Calculated properties

According to RPBE//rev-vdW-DF2, the reaction Ru(C6H6)(chd)* → Ru(C6H6)* + chd* on Ru(0001) precovered with 3.8 NH per nm² (1.59 nm² cell, chd: 1,3-cyclohexadiene) (remark: only an estimate, as no saddle converged) has a saddle-point energy with respect to the gaseous reactant of 5.83 eV.